First-principles data

Ir(acac)3* + H* → Ir(acac)2* + Hacac* on Ir(100), Hacac: acetylacetone (enol), acac: acetylacetonate | harmonic transition-state theory on r2SCAN+rVV10//rev-vdW-DF2 (remark: the same calculation in rev-vdW-DF2 missed its lab check on barriers; only an estimate, as no saddle converged) | log10 of the forward rate constant in s⁻¹ (200 °C, per site at unit coverages) -12.7 | log10 of the forward rate constant in s⁻¹ (300 °C, per site at unit coverages) -8.0 | log10 of the forward rate constant in s⁻¹ (400 °C, per site at unit coverages) -4.8 | log10 of the backward rate constant in s⁻¹ (300 °C, per site at unit coverages) -28.1
reaction Rh(acac)(cod)* → Rh(cyclo[CH2CH2CHCHCH2CHCHCH])(acac)* + H* on Rh(111) precovered with 15.9 Zn per nm², 1.57 nm² cell, acac: acetylacetonate, cod: 1,5-cyclooctadiene | harmonic transition-state theory on optB88-vdW//rev-vdW-DF2 (remark: the same calculation in rev-vdW-DF2 missed its lab check on clean surfaces' barriers; may be too fast, as any rise to the separated fragments isn't counted) | log10 of the forward rate constant in s⁻¹ (200 °C) -1.4 | log10 of the forward rate constant in s⁻¹ (300 °C) 1.2 | log10 of the forward rate constant in s⁻¹ (400 °C) 3.1 | log10 of the reaction probability per collision from the gas (300 °C) -7.7